GGA-PBEsol predicts that Np2Pt2In (P4/mbm, #127) has a formation energy of -0.26 eV/atom.
optB88-vdW predicts that BaAg2Sb2 (P4/nmm, #129) (remark: doubtful: it includes the strain energy of another functional's geometry) has a formation energy of -0.47 eV/atom.